Calculated properties

Formula & Symmetry & Theory & Remark & Result \\
\hline
orthorhombic Hg2CdSeTe2 & Imm2 & Stillinger-Weber (force field) & - & G_VRH 17.87 GPa; Hill-averaged Young's modulus 47.39 GPa \\
Y2PTe2S & P-3m1 & SevenNet-0 (machine-learned potential) & doubtful: it relaxed to a cell whose proportions differ from the given one's by over 8% & G_VRH 32.21 GPa; Hill-averaged Young's modulus 84.36 GPa; c11 105.8 GPa; c12 40.58 GPa; c13 66.63 GPa; c33 118.6 GPa \\